With HSE06, we obtain for the complex formed by a C antisite on the Si site and substitutional vanadium on the Si site in 4H-SiC (4H polytype, charge -1, spin 1, on the quasi-cubic site of Si and the quasi-cubic site of Si, about C1 symmetry, nucleus: Si with 4 C at 1.85 to 1.91 Å, 3.06 Å from the atom with the most spin) a net spin on the atom (in its Voronoi cell) of 0.008 electrons, a net s spin on the atom (in its PAW sphere) of 0.004 electrons and a net p spin on the atom (in its PAW sphere) of 0.003 electrons.
Calculations on Au_Si–Na_i in c-Si (charge +1, spin 1/2, about Cs symmetry, nucleus: Au with 4 Si at 2.42 to 2.49 Å and 1 Na at 2.68 Å, part of the defect, 2.42 Å from the atom with the most spin) with PBEsol on HSE06 geometries (remark: the ground state is unsure) yield a net spin on the atom (in its Voronoi cell) of 0.124 electrons.
Calculations on Ga on Sn's site next to N on O's site in rutile SnO2 [P42/mnm] (charge -1, spin 1/2, about C2v symmetry, nucleus: Sn with 5 O at 2.07 to 2.09 Å and 1 N at 2.11 Å, 2.11 Å from the atom with the most spin, mean of 2 alike) with r²SCAN on HSE06 geometries yield a net spin on the atom (in its Voronoi cell) of -0.006 electrons.
With HSE06, we obtain for Hf_La–O_i in A-type La2O3 (charge +2, spin 1/2, about C1 symmetry, nucleus: La with 8 O at 2.34 to 3.03 Å, 2.77 Å from the atom with the most spin) a net spin on the atom (in its Voronoi cell) of -0.006 electrons, a net p spin on the atom (in its PAW sphere) of -0.001 electrons, a net d spin on the atom (in its PAW sphere) of -0.002 electrons and a net f spin on the atom (in its PAW sphere) of -0.001 electrons.
Calculations on Cu on B's site in zinc-blende BN (charge +1, spin 3/2, about Td symmetry, nucleus: B with 4 N at 1.54 to 1.57 Å, 2.61 Å from the atom with the most spin, mean of 12 alike) with HSE06 yield a net spin on the atom (in its Voronoi cell) of -0.001 electrons, a net s spin on the atom (in its PAW sphere) of -0.002 electrons and a net p spin on the atom (in its PAW sphere) of -0.005 electrons.
With HSE06, we obtain for Li_Mg–Li_Mg in cubic MgO [Fm-3m] (charge -1, spin 1/2, about C2v symmetry, nucleus: Mg with 6 O at 2.04 to 2.13 Å, 2.1 Å from the atom with the most spin, mean of 2 alike) (remark: HSE06, which gave the structure, may spread the hole too far) a net spin on the atom (in its Voronoi cell) of 0.000 electrons, a net s spin on the atom (in its PAW sphere) of -0.002 electrons and a net d spin on the atom (in its PAW sphere) of 0.001 electrons.
With HSE06, we obtain for Ge_Zr–Sr_Zr in monoclinic ZrO2 [P21/c] (charge -1, spin 1/2, about C1 symmetry, nucleus: Zr with 7 O at 2.07 to 2.21 Å, 2.16 Å from the atom with the most spin) (remark: this charge is never the stable one) a net spin on the atom (in its Voronoi cell) of -0.006 electrons, a net s spin on the atom (in its PAW sphere) of -0.001 electrons and a net d spin on the atom (in its PAW sphere) of -0.004 electrons.
Calculations on the Co_Hf defect in hafnon (HfSiO4) (charge -1, spin 2, about C2v symmetry, nucleus: Co with 6 O at 2.03 to 2.12 Å, part of the defect and with the most spin) with PBEsol on HSE06 geometries yield a net spin on the atom (in its Voronoi cell) of 3.011 electrons.
With HSE06, we obtain for Nb on Hf's site next to Zr on Hf's site in monoclinic HfO2 [P21/c] (charge 0, spin 1/2, about C1 symmetry, nucleus: Hf with 7 O at 2.04 to 2.26 Å, 3.29 Å from the atom with the most spin) a net spin on the atom (in its Voronoi cell) of 0.001 electrons.
Calculations on N_Ge–O_i in Ge-I (at the measured lattice, charge 0, spin 1/2, about C1 symmetry, nucleus: Ge with 4 Ge at 2.45 Å, 4.01 Å from the atom with the most spin) with DD-PBE0 on HSE06 geometries yield a net spin on the atom (in its Voronoi cell) of 0.035 electrons.
With HSE06, we obtain for Fe_Ga–S_N in wurtzite GaN (charge 0, spin 2, about Cs symmetry, nucleus: Fe with 3 N at 1.97 to 2.05 Å and 1 S at 2.29 Å, part of the defect and with the most spin) a net spin on the atom (in its Voronoi cell) of 3.581 electrons, a net s spin on the atom (in its PAW sphere) of 0.030 electrons, a net p spin on the atom (in its PAW sphere) of 0.061 electrons and a net d spin on the atom (in its PAW sphere) of 3.399 electrons.
Calculations on the Co_Al defect in alpha-Al2O3 (charge -2, spin 1, about C3 symmetry, nucleus: O with 4 Al at 1.81 to 2.08 Å, 4.23 Å from the atom with the most spin, mean of 3 alike) with r²SCAN on HSE06 geometries yield a net spin on the atom (in its Voronoi cell) of 0.001 electrons.
With HSE06, we obtain for Te_P–Vac_Ga in zincblende GaP (charge -1, spin 1/2, about Cs symmetry, nucleus: P with 3 Ga at 2.35 Å, with the most spin) a net spin on the atom (in its Voronoi cell) of 0.640 electrons, a net s spin on the atom (in its PAW sphere) of 0.025 electrons, a net p spin on the atom (in its PAW sphere) of 0.338 electrons and a net d spin on the atom (in its PAW sphere) of -0.001 electrons.
Calculations on the Tc_Ti defect in rutile (TiO2) (charge 0, spin 3/2, about D2h symmetry, nucleus: Ti with 6 O at 1.93 to 2.00 Å, 3.57 Å from the atom with the most spin, mean of 4 alike) with DD-PBE0 on HSE06 geometries yield a net spin on the atom (in its Voronoi cell) of 0.017 electrons.
With DD-PBE0 on HSE06 geometries, we obtain for Ga_Si–Vac_Si in zincblende SiGe [F-43m] (an ordered alloy, charge 0, spin 1/2, about C1 symmetry, nucleus: Si with 4 Ge at 2.39 to 2.41 Å, 2.4 Å from the atom with the most spin) a net spin on the atom (in its Voronoi cell) of 0.042 electrons.
Calculations on Ga_As–Vac_As in zincblende GaAs [F-43m] (charge 0, spin 1/2, about C1 symmetry, nucleus: Ga with 3 As at 2.43 to 2.51 Å and 1 Ga at 2.48 Å, 2.48 Å from the atom with the most spin) with DD-PBE0 on HSE06 geometries yield a net spin on the atom (in its Voronoi cell) of 0.122 electrons.